Crystal & Symmetry & Theory & Average of the 5 shortest interatomic distances from the K site [Å] \\
\hline
monoclinic Ba1 K2 S2 Se2 Sn1 & #5 & DFT (PBEsol) & 3.265 \\